Calculated properties

Crystal	System	Method	Remark	Infrared band strength per cell for out-of-plane polarisation [km/mol]
SiO2 (amorphous, surface OH: 4.1 nm⁻²)	band of the O-H stretch of OH bonded to Si (2 modes per cell) at the reacting site before the step O-H* + O-Ru(C5H5)* → (O)2Ru* + CpH (earlier: RuCp2 binds at O-H and loses Cp as CpH), 1.5 nm² surface cell	DFT-PBEsol	not checked against measurements; one small patch, and a learned potential made the glass	45